DFT results

amorphous In-Ga-Zn oxide (In:Ga:Zn = 1:1:2), In atom (neighbours O at 2.09, 2.09, 2.28 and 2.34 Å; nearest metal Zn at 3.00 Å; 1.6 Å from the defect) with the most spin in its sphere at an O vacancy with one H 4.7 Å away (charge 0; as H on metal; the missing O was bonded to 1 In and 2 Zn; the metals nearest to the vacant site are In at 1.6 Å, Zn at 2.2 Å, Zn at 2.4 Å, Zn at 3.1 Å and Ga at 3.4 Å) by HSE06 on r²SCAN geometries (remark: a learned potential made the glass; it may ionize in a larger cell; this form is never the stable one in HSE06) → s-projected atomic spin population (PAW sphere) 0.127 electrons, l = 1 projected spin population in the atom's PAW augmentation sphere 0.068 electrons, l = 2 spin population in the atom's PAW augmentation sphere 0.011 electrons
amorphous InGaZnO4, In atom (neighbours O at 2.08, 2.12, 2.15 and 2.16 Å; nearest metal Zn at 3.12 Å; 2.91 Å from the defect) with the most spin in its sphere at an O vacancy holding one H (charge 0; as H on metal; the missing O was bonded to 3 In; nearest metals In at 2.0 Å, In at 2.2 Å, In at 2.3 Å, Zn at 3.1 Å and In at 3.1 Å) by LAK on r²SCAN geometries (remark: a learned potential made the glass; the structure isn't a minimum in HSE06; it may ionize in a larger cell; this form is never the stable one in HSE06) → s-projected atomic spin population (PAW sphere) 0.084 electrons, l = 1 projected spin population in the atom's PAW augmentation sphere 0.071 electrons, l = 2 spin population in the atom's PAW augmentation sphere 0.006 electrons
amorphous 1:1:4 indium-gallium-zinc oxide, Zn atom (neighbours O at 1.88, 1.92 and 2.03 Å; nearest metal Zn at 2.64 Å; 1.77 Å from the defect) at an O vacancy with one H 2.3 Å away (charge 0; as H on metal; the missing O was bonded to 1 In and 3 Zn; the metals nearest to the vacant site are Zn at 1.7 Å, Zn at 1.8 Å, Zn at 1.8 Å, In at 2.3 Å and Ga at 3.6 Å) by HSE06 on r²SCAN geometries (remark: a learned potential made the glass; it may ionize in a larger cell; this form is never the stable one in HSE06) → s-projected atomic spin population (PAW sphere) 0.031 electrons, l = 1 projected spin population in the atom's PAW augmentation sphere 0.047 electrons, l = 2 spin population in the atom's PAW augmentation sphere 0.013 electrons
amorphous In-Ga oxide (In:Ga = 1:2), In atom (neighbours O at 2.12, 2.13, 2.17, 2.19 and 2.22 Å; H at 2.05 Å; nearest metal In at 2.97 Å; 2.05 Å from the defect) at an O vacancy holding one H (charge 0; as H on metal; the missing O was bonded to 2 In and 2 Ga; nearest metals Ga at 1.8 Å, In at 2.0 Å, In at 2.3 Å, Ga at 2.5 Å and Ga at 3.7 Å) by r2SCAN (remark: a learned potential made the glass; it may ionize in a larger cell; this form is never the stable one in HSE06) → s-projected atomic spin population (PAW sphere) 0.004 electrons, l = 1 projected spin population in the atom's PAW augmentation sphere 0.004 electrons, l = 2 spin population in the atom's PAW augmentation sphere 0.002 electrons
amorphous ternary oxide containing indium and zinc in a mole ratio of 5 to 1, Zn atom (neighbours O at 1.85, 1.86 and 1.94 Å; H at 1.75 Å; nearest metal In at 3.08 Å; 1.75 Å from the defect) at interstitial H (charge 0; as H on metal; nearest metals Zn at 1.8 Å, In at 2.2 Å, In at 2.8 Å, In at 3.0 Å and Zn at 3.1 Å) by HSE06 on r²SCAN geometries (remark: a learned potential made the glass; the structure isn't a minimum in HSE06; this form is never the stable one in HSE06) → s-projected atomic spin population (PAW sphere) -0.015 electrons, l = 1 projected spin population in the atom's PAW augmentation sphere 0.008 electrons, l = 2 spin population in the atom's PAW augmentation sphere 0.070 electrons
amorphous ternary oxide containing gallium and zinc in a mole ratio of 5 to 1, Ga atom (neighbours O at 1.80, 1.81 and 1.86 Å; nearest metal Ga at 2.62 Å; 1.92 Å from the defect) with the most spin in its sphere at an O vacancy holding one H (charge 0; as H on metal; the missing O was bonded to 2 Ga and 1 Zn; nearest metals Ga at 1.6 Å, Ga at 1.9 Å, Zn at 2.3 Å, Ga at 3.0 Å and Ga at 3.3 Å) by LAK on r²SCAN geometries (remark: a learned potential made the glass; this form is never the stable one in HSE06) → s-projected atomic spin population (PAW sphere) 0.078 electrons, l = 1 projected spin population in the atom's PAW augmentation sphere 0.107 electrons, l = 2 spin population in the atom's PAW augmentation sphere 0.012 electrons
amorphous 4:1:1 indium-gallium-zinc oxide, In atom (neighbours O at 2.07, 2.11, 2.13, 2.17, 2.19 and 2.47 Å; nearest metal In at 3.23 Å; 5.08 Å from the defect) at an O vacancy with one H 2.0 Å away (charge 0; as H on metal; the missing O was bonded to 3 In and 1 Zn; the metals nearest to the vacant site are In at 1.9 Å, Ga at 1.9 Å, In at 2.5 Å, In at 3.0 Å and Zn at 3.0 Å) by LAK on r²SCAN geometries (remark: a learned potential made the glass; the structure isn't a minimum in HSE06; it may ionize in a larger cell; this form is never the stable one in HSE06) → s-projected atomic spin population (PAW sphere) 0.001 electrons, l = 1 projected spin population in the atom's PAW augmentation sphere 0.000 electrons, l = 2 spin population in the atom's PAW augmentation sphere 0.000 electrons
amorphous Ga-Zn oxide (Ga:Zn = 2:1), Ga atom (neighbours O at 1.82, 1.84, 1.88 and 1.89 Å; nearest metal Ga at 2.94 Å; 4.28 Å from the defect) at an O vacancy holding one H (charge 0; as H on metal; the missing O was bonded to 2 Ga and 1 Zn; nearest metals Ga at 1.8 Å, Ga at 2.0 Å, Zn at 2.4 Å, Ga at 3.6 Å and Ga at 3.6 Å) by r2SCAN (remark: a learned potential made the glass; it may ionize in a larger cell; this form is never the stable one in HSE06) → s-projected atomic spin population (PAW sphere) 0.005 electrons, l = 1 projected spin population in the atom's PAW augmentation sphere 0.004 electrons, l = 2 spin population in the atom's PAW augmentation sphere 0.001 electrons
amorphous 1:2:1 indium-gallium-zinc oxide, Zn atom (neighbours O at 1.94, 1.97, 2.01 and 2.05 Å; nearest metal In at 2.96 Å; 4.78 Å from the defect) at an O vacancy with two H 2.4 and 2.7 Å away (charge +1; as H2; the missing O was bonded to 1 In, 1 Ga and 1 Zn; the metals nearest to the vacant site are Ga at 2.0 Å, Zn at 2.0 Å, In at 2.9 Å, Ga at 3.1 Å and Ga at 3.2 Å) by r2SCAN (remark: a learned potential made the glass; this form is never the stable one in HSE06) → s-projected atomic spin population (PAW sphere) 0.003 electrons, l = 1 projected spin population in the atom's PAW augmentation sphere 0.002 electrons, l = 2 spin population in the atom's PAW augmentation sphere 0.001 electrons
amorphous 10:1:1 indium-gallium-zinc oxide, O atom (neighbours In at 2.13 Å (which has 5 O), In at 2.20 Å (4 O), In at 2.23 Å (6 O), In at 2.36 Å (6 O); 3.44 Å from the defect) at an O vacancy holding one H (charge 0; as H on metal; the missing O was bonded to 4 In; nearest metals In at 1.9 Å, In at 2.0 Å, In at 2.5 Å, In at 2.9 Å and In at 4.1 Å) by r2SCAN (remark: a learned potential made the glass; it may ionize in a larger cell; this form is never the stable one in HSE06) → s-projected atomic spin population (PAW sphere) 0.006 electrons, l = 1 projected spin population in the atom's PAW augmentation sphere 0.043 electrons
amorphous In-Zn oxide (In:Zn = 1:3), Zn atom (neighbours O at 1.88, 1.90 and 1.96 Å; nearest metal Zn at 2.58 Å; 2.14 Å from the defect) with the most spin in its sphere at an O vacancy holding one H (charge 0; as H on metal; the missing O was bonded to 1 In and 3 Zn; nearest metals Zn at 1.6 Å, In at 2.1 Å, Zn at 2.1 Å, Zn at 2.1 Å and Zn at 3.1 Å) by r2SCAN (remark: a learned potential made the glass; it may ionize in a larger cell; this form is never the stable one in HSE06) → s-projected atomic spin population (PAW sphere) 0.031 electrons, l = 1 projected spin population in the atom's PAW augmentation sphere 0.047 electrons, l = 2 spin population in the atom's PAW augmentation sphere 0.012 electrons
amorphous In-Zn oxide (In:Zn = 2:1), In atom (neighbours O at 2.07, 2.18, 2.18, 2.20 and 2.32 Å; H at 2.00 Å; nearest metal In at 3.06 Å; 2.0 Å from the defect) at an O vacancy holding one H (charge 0; as H on metal; the missing O was bonded to 3 In; nearest metals In at 1.8 Å, In at 2.3 Å, In at 2.3 Å, Zn at 3.1 Å and In at 3.5 Å) by LAK on r²SCAN geometries (remark: a learned potential made the glass; it may ionize in a larger cell; this form is never the stable one in HSE06) → s-projected atomic spin population (PAW sphere) 0.011 electrons, l = 1 projected spin population in the atom's PAW augmentation sphere 0.015 electrons, l = 2 spin population in the atom's PAW augmentation sphere 0.009 electrons
amorphous 2:3:1 indium-gallium-zinc oxide, O atom (neighbours Zn at 1.98 Å (which has 4 O), Ga at 2.04 Å (5 O), In at 2.12 Å (5 O), In at 2.25 Å (6 O); 5.03 Å from the defect) at an O vacancy holding one H (charge 0; as H on metal; the missing O was bonded to 1 In and 2 Ga; nearest metals Ga at 1.7 Å, In at 2.2 Å, Ga at 2.4 Å, Ga at 3.4 Å and Ga at 3.8 Å) by LAK on r²SCAN geometries (remark: a learned potential made the glass; this form is never the stable one in HSE06) → s-projected atomic spin population (PAW sphere) 0.008 electrons, l = 1 projected spin population in the atom's PAW augmentation sphere 0.072 electrons
amorphous 1:4:1 indium-gallium-zinc oxide, Ga atom (neighbours O at 1.92, 1.96, 1.98 and 2.01 Å; nearest metal Ga at 2.91 Å; 2.07 Å from the defect) with the most spin in its sphere at an O vacancy holding one H (charge 0; as H on metal; the missing O was bonded to 2 Ga; nearest metals Ga at 1.7 Å, Ga at 2.1 Å, Ga at 2.7 Å, Zn at 2.8 Å and Zn at 3.1 Å) by HSE06 on r²SCAN geometries (remark: a learned potential made the glass; it may ionize in a larger cell; this form is never the stable one in HSE06) → s-projected atomic spin population (PAW sphere) 0.079 electrons, l = 1 projected spin population in the atom's PAW augmentation sphere 0.076 electrons, l = 2 spin population in the atom's PAW augmentation sphere 0.014 electrons
amorphous In-Zn oxide (In:Zn = 1:5), In atom (neighbours O at 2.07, 2.08, 2.13, 2.14 and 2.18 Å; nearest metal Zn at 2.82 Å; 5.03 Å from the defect) at an O vacancy holding one H (charge 0; as H on metal; the missing O was bonded to 2 In and 1 Zn; nearest metals Zn at 2.0 Å, In at 2.1 Å, In at 2.6 Å, Zn at 2.8 Å and Zn at 3.0 Å) by LAK on r²SCAN geometries (remark: a learned potential made the glass; it may ionize in a larger cell; this form is never the stable one in HSE06) → s-projected atomic spin population (PAW sphere) 0.003 electrons, l = 1 projected spin population in the atom's PAW augmentation sphere 0.003 electrons, l = 2 spin population in the atom's PAW augmentation sphere 0.001 electrons
amorphous 3:2:1 indium-gallium-zinc oxide, O atom (neighbours Ga at 1.90 Å (which has 3 O), Ga at 1.90 Å (4 O), In at 2.18 Å (5 O), In at 2.53 Å (6 O); 3.23 Å from the defect) at an O vacancy with one H 3.4 Å away (charge 0; as H on metal; the missing O was bonded to 1 Ga and 3 Zn; the metals nearest to the vacant site are Zn at 1.7 Å, Ga at 1.8 Å, Zn at 2.0 Å, In at 3.2 Å and Ga at 3.5 Å) by HSE06 on r²SCAN geometries (remark: a learned potential made the glass; this form is never the stable one in HSE06) → s-projected atomic spin population (PAW sphere) 0.004 electrons, l = 1 projected spin population in the atom's PAW augmentation sphere 0.061 electrons